{"formula": "zinc-blende GeSi", "sg": "F-43m", "case": "La on Ge's site, ordered model, charge -1, La relaxed off the site, like an interstitial beside a vacancy", "xc": "DFT-PBEsol", "remark": "from a small supercell, whose images affect the defect strongly", "La–Si distance for the 2 nearest Si atoms among the neighbors of La and of its initial site [Å]": 2.83, "distance r(La–Ge) to the nearest Ge (counting atoms neighbouring La or its initial position) [Å]": 3.00, "3rd shortest La–Si distance, counting neighbors of La and of its unrelaxed position [Å]": 3.01, "distance r(La–Si) to the 4th nearest Si (counting atoms neighbouring La or its site before relaxation) [Å]": 3.06}